We ran HSE06 on Br$_3$I$_3$K$_2$S (Fmm2, orthorhombic) (ε$_{biax}$ = +2.4% in the (001) plane, all other strains zero) and found that its mean electron effective mass is 0.34 electron masses.
When C8H6N2S6 (P21/c) (at 1.5 GPa) is calculated with DSH, the calculated band gap is 1.3 eV.
When Ca$_2$Ge$_3$InIr$_4$ (P$\bar{4}$m2, tetragonal) is calculated with PET-OMat-S (machine-learned potential), the formation energy is -0.5 eV per atom.
When orthorhombic Br$_3$CsPb ([010] axis strained uniaxially by -1.6%) is calculated with MGGAC, the median energy of the optical transitions is 7.146 eV.